First-principles data

Q: What does DD-PBE0 on HSE06 geometries give for a C antisite on the Si site neighboring a Si-site vacancy (CSi–VSi) in 3C-silicon carbide in F-43m, No. 216 (3C stacking, Q = -1 e, electron spin 3/2, symmetry ≈ Cs) (remark: such values missed their lab check; not corrected for spin contamination; values under 150 MHz may be the supercell's)?
A: The zero-field splitting D (spin-spin part only) is -345 MHz and the size of the zero-field splitting E (spin-spin part only) is 95 MHz.

Q: What does rev-vdW-DF2 give for cyclo[CH(SiH)CHCHCHCH] adsorbed on Si/Ti-terminated C54-TiSi2(131) (axes a < b < c) (remark: this method missed its lab check; some starts fell apart, so it may be short-lived)?
A: The formation energy (against SiH4(g), CH4(g) and H2(g)) is 3.88 eV.